First-principles data

Calculations on the reaction O-H* + SiH2Me2 → O-SiHMe2* + H2 (first ligand exchange) on (101) surface of α-cristobalite SiO2 with 4.9 Q³ silanols per nm² (simulation cell of area 1.63 nm²) with r²SCAN+rVV10 (remark: charges from the smooth valence density) yield a Bader partial charge q of the O reaction center in the transition state of -1.52 e and a Bader partial charge q of the Si reaction center in the transition state of 2.76 e. With r²SCAN+rVV10, we obtain for the reaction O-H* + ZnEt2 → O-ZnEt* + C2H6 (first ligand exchange) on amorphous HfO2 with 6.7 OH per nm² (1.19 nm² cell) (remark: one patch of a glass that a learned potential made) a Bader charge of reacting O (TS) of -1.32 e, a Bader charge of reacting H (TS) of 0.46 e, a Bader charge of reacting Zn (TS) of 0.97 e and a Bader charge of reacting C (TS) of -0.38 e. Calculations on the reaction H2O → OH* + H* (dissociative adsorption) on clean Ni(111) (surface supercell of 0.83 nm²) with r²SCAN+rVV10 yield a Bader charge of reacting O (TS) of -1.04 e and a Bader charge of reacting H (TS) of 0.02 e. Calculations on the reaction O-H* + Sn(iPr)(NMe2)3 → O-Sn(iPr)(NMe2)2* + HNMe2 (first ligand exchange) on OH-functionalized amorphous InGaZnO4 (6.9 groups/nm²) (simulation cell of area 1.16 nm²) with r²SCAN+rVV10 (remark: one patch of a glass that a learned potential made; charges from the smooth valence density) yield a Bader partial charge q of the O reaction center in the transition state of -1.31 e, a Bader partial charge q of the H reaction center in the transition state of 0.60 e, a Bader partial charge q of the Sn reaction center in the transition state of 1.98 e and a Bader partial charge q of the N reaction center in the transition state of -1.24 e. Calculations on the reaction WCl5 → WCl4* + Cl* (dissociative adsorption) on bare α-Al2O3(0001) (simulation cell of area 1.37 nm²) with r²SCAN+rVV10 (remark: charges from the smooth valence density) yield a Bader partial charge q of the O reaction center in the transition state of -1.48 e, a Bader partial charge q of the Al reaction center in the transition state of 2.46 e, a Bader partial charge q of the W reaction center in the transition state of 2.38 e and a Bader partial charge q of the Cl reaction center in the transition state of -0.76 e.